Calculated properties

| Crystal | Space group | Functional | Remark | Result |
|---|---|---|---|---|
| C4H8I4Sn | #114 | DD-r2SCANH | - | calculated min. direct gap 5.594 eV |
| AgSbF4 | #123 | RS-DDH | - | calculated bandgap 4.00 eV |
| TiNbCo2Cu | #136 | HISS | - | calculated bandgap 0.00 eV |
| CaW2O6 | #162 | vdW-DF2 | doubtful: it relaxed to a cell whose proportions differ from the given one's by over 8% | atomic volume 13.9 Å³ per atom |